Calculated properties

| compound | space group | system | method | remark | result |
|---|---|---|---|---|---|
| lanthanum zinc silicide (La2ZnSi) | P21/m | (010) surface plane, slab thickness = 8.2 Å | MACE-MPA-0 (machine-learned potential) | - | surface formation energy 0.8 J/m^2 |
| yttrium scandium oxide (Y3ScO) | Pm-3m | - | r²SCAN+SOC | - | D(E) averaged from about 0.4 eV below to about 0.4 eV above EF 1.157 states/eV per atom |
| TbTl3 intermetallic | Pm-3m | - | r2SCAN | not the ground state | net magnetization 1.5 μB per atom |
| thallium cadmium chromium chloride (TlCdCrCl6) | P312 | neutral native chlorine interstitial, 27-atom cell, μi = μi(pure element) | GAM | doubtful: it includes the strain energy of another functional's geometry | defect formation energy 1.2 eV |
| cesium gold manganese bromide (Cs2AuMnBr6) | I4/mmm | (100) surface plane, slab thickness = 7.7 Å | HSE06 | - | computed electronic band gap 1.9 eV |
| Ca2Au2PSb(11-20) | P3m1 | slab thickness = 4.4 Å | HSE06 | - | computed direct gap Eg,dir 1.145 eV |
| calcium magnesium niobium nitride (CaMgNbN3) | C2 | - | PBEsol | - | average volume per atom 14 Å³/atom |
| La2Pt6Zn intermetallic | - | (0001)-oriented film, roughly 12 angstroms thick, using the ordered phase's crystallographic axes, outermost platinum atoms replaced by palladium | PBEsol | - | D(E) averaged from about 0.2 eV below to about 0.2 eV above EF 0.224 states/eV per atom |
| NbIr intermetallic | P4/mmm | cadmium replacing niobium, 1/16 substitution | PBEsol+DMFT | - | largest local d moment surviving at long times in the paramagnet 0.151 Bohr magnetons; max. d-shell μ_inst 1.720 Bohr magnetons |
| RuIr5 intermetallic | Cmmm | - | r²SCAN+SOC | - | D(E) averaged from about 0.2 eV below to about 0.2 eV above EF 0.852 states/eV per atom |
| B20 RuGe | P213 | Cl substituting for Ge, 12.5% Cl | PBEsol | - | total spin moment ms of the cell 0.980 Bohr magnetons; maximum local spin moment 0.139 Bohr magnetons |
| LaZr2Ir2 intermetallic | I4/mmm | (100) surface plane, slab thickness = 4.5 Å | BEEF-vdW | - | vacuum work function 3.4 eV |
| rhombohedral elemental antimony | R-3m | hafnium at a substitutional site, 1/54 substitution | r2SCAN | - | energy of substitution 0.8 eV |
| HfPt2Si2 | I4/mmm | neutral Si vacancy, 25-atom cell, from the pure elements | TPSS | doubtful: it includes the strain energy of another functional's geometry | defect formation energy 0.9 eV |
| cobalt monoselenide (CoSe) | P-3m1 | phosphorus replacing selenium, 1/18 substitution | rVV10 | - | D(E) averaged from about 0.4 eV below to about 0.4 eV above EF 1.046 states/eV per atom |
| 1T-zirconium(IV) telluride | P-3m1 | titanium replacing zirconium, with 25% titanium | r²SCAN+D3(BJ) | - | D(E) averaged from about 0.4 eV below to about 0.4 eV above EF 0.312 states/eV per atom |